According to DFT-PBEsol, HfPtPd2 (space group Cmcm) has a formation energy of -1.0 eV/atom.
At the MN15-L level, PtSbAs (space group P213) shows a median energy of the optical transitions of 2.308 eV.
According to WC, the iridium diboride(100) surface (space group Pmmn) (7.8 Å thick) has a work function of 5.3 eV.
According to r2SCAN+rVV10, a neutral Cu(i) center in Ba2Sr2Cu (space group P4/mmm) (relative to the pure elements, supercell of 30 atoms) has a formation energy of 0.3 eV.